Computed values

scalar-relativistic r²SCAN run on an isolated pair of neutral P and Y atoms, lowest electronic state found, relative to the separate atoms (remark: not checked against measurements) finished: potential energy of interaction with the atoms 0.2 Å apart = 10788.5 eV, potential energy of interaction with the atoms 0.25 Å apart = 6617.6 eV, potential energy of interaction with the atoms 0.3 Å apart = 4312.8 eV, potential energy of interaction with the atoms 0.35 Å apart = 2972.9 eV, potential energy of interaction with the atoms 0.4 Å apart = 2145.1 eV, potential energy of interaction with the atoms 0.45 Å apart = 1577.4 eV